Simulation summary

Within r2SCAN, the (10$\bar{1}$2) facet of MgZn2-type YRu$_{2}$ is found to have a work function of 3.39 eV. Within r2SCAN, the (111) facet of Hf$_{2}$BN (Cmcm, no. 63) is found to have a work function of 3.19 eV. Within r2SCAN+rVV10, the (101) facet of Pd$_{3}$Pb$_{3}$Bi$_{4}$ (I4/m, no. 87) is found to have a work function of 4.08 eV. The (112) facet of Pt$_{5}$Sn$_{2}$ (P4/mmm, no. 123) was studied in r2SCAN, where its work function equals 5.09 eV.